First-principles data

HISS predicts that an O vacancy with added F near the interface of amorphous SiO2 on amorphous InGaZnO4 (0.8 Å into the amorphous InGaZnO4 from interface 1) (remark: one site in one model; shallow levels aren't counted) has a charge state stable throughout the band gap of amorphous InGaZnO4 of 1 e. HSE06 gives W on Ga's site with added F near the interface of amorphous Al2O3 on amorphous InGaZnO4 (0.5 Å into the amorphous InGaZnO4 from interface 1) (remark: one site in one model; shallow levels aren't counted; includes a wider rearrangement of the stack) a charge state stable throughout the band gap of amorphous InGaZnO4 of 2 e.